{"compound": "tetragonal Au₄ScCa", "space_group": "P4/mmm", "method": "r²SCAN", "volume [Å³/atom]": 20}
{"compound": "YbAuSn", "space_group": "Imm2", "method": "r²SCAN", "electrons per atom (filled shells, Yb 5d)": 1.9, "band centre from the Fermi level (filled shells, Yb 5d) [eV]": -3.73, "electrons per atom (filled shells, Yb 4f)": 13.8, "band centre from the Fermi level (filled shells, Yb 4f) [eV]": -0.24, "electrons per atom (filled shells, Au 5d)": 9.6, "band centre from the Fermi level (filled shells, Au 5d) [eV]": -5.05}
{"compound": "langasite-type NbFe₃Sr₃Si₂O₁₄", "method": "r2SCAN+U", "net magnetic moment [μB/atom]": 0.2}
{"compound": "tetragonal AlGa₂Ta₅", "space_group": "I4/mcm", "method": "r²SCAN", "electrons per atom (filled shells, Al 3p)": 2.3, "band centre from the Fermi level (filled shells, Al 3p) [eV]": -3.29}